Task: estimate the SCAN+rVV10 result for a neutral arsenic vacancy (site 6 of 7) in Ga3Al4As7 [Cm] (supercell size: 28 atoms, reference: pure elements) (remark: doubtful: it includes the strain energy of another functional's geometry).
Answer: formation energy 4.12 eV